First-principles data

Within HSE06, InLuO2 (No. 160) is found to have a computed band-gap energy of 0.9 eV. Within r2SCAN, CdO (No. 225) is found to have a crystallographic density D_x of 8.18 g/cm^3, a formation energy ΔE_cp relative to the most competing phases of -339 meV/atom and a cohesive energy (E_coh) of 3.21 eV/atom. Experimentally, CdO (Fm-3m) has a density of 8150 kg/m³ (cubic, 298 K) and a cohesive energy of 147.5 kcal/mol (rock salt). Within r2SCAN, ScZnKTe3 (No. 65) is found to have an ε_inf of 6.97, a lowest optical phonon frequency of -24 1/cm, a frequency of the highest optical mode at the Γ point (LO–TO splitting included) of 247 1/cm, a greatest of the three principal refractive indices of 2.84 and a largest principal value of Z*(Sc) of 5.01 e. Ga7Ca6As3 (No. 160) was studied in the learned potential PET-MAD, at its own relaxed structure and not DFT's, where its MLIP-relaxed volume equals 22.79 Å^3/atom, its MLFF-predicted E_form after MLFF relaxation equals -0.798 eV/atom and its MLIP energy above competing phases (MLIP-relaxed structures) equals 66 meV/atom. Within r2SCAN, TlCrGeS4 (P2/m) is found to have a maximum local magnetic moment of 2.68 Bohr magnetons, a net magnetization of 0.00 T and an energy gain of the FM state over the most stable alternative spin configuration of -37 meV per magnetic atom. Within r2SCAN, PtCs2F6 (No. 164) is found to have a magnetization M of 0.0 μB/atom. Within r2SCAN, half-Heusler RuVSb is found to have a low-frequency dielectric constant of 49. Within band alignment in G0W0 (on r2SCAN's bands), the (001) surface plane of UK2O4 (No. 139) is found to have an IP (G0W0) of 5.30 eV and a G0W0 electron affinity of 0.30 eV.